We ran HSE06 on Pt on Si's site next to interstitial Na in diamond cubic Si (Fd-3m) (charge 0, spin 1/2, about C1 symmetry, nucleus: Si with 1 Pt at 2.32 Å and 3 Si at 2.33 to 2.38 Å, 2.32 Å from the atom with the most spin) (remark: the ground state is unsure; the isotropic part lacks core polarization) and found that its isotropic part of the ²⁹Si hyperfine tensor is -56.0 MHz and its ²⁹Si dipolar hyperfine coupling T (A∥ = a_iso + 2T) is -11.9 MHz.
We ran DD-PBE0 on HSE06 geometries on Al on Si's site next to Al on Si's site in 4H-SiC (P63mc) (4H polytype, charge -1, spin 1/2, on the hexagonal site of Si and the hexagonal site of Si, about Cs symmetry, nucleus: Si with 4 C at 1.87 to 1.90 Å, 4.77 Å from the atom with the most spin, mean of 2 alike) (remark: rough, as it's sensitive to the k-mesh; the isotropic part lacks core polarization) and found that its isotropic part of the ²⁹Si hyperfine tensor is 14.1 MHz and its ²⁹Si dipolar hyperfine coupling T (A∥ = a_iso + 2T) is -2.97 MHz.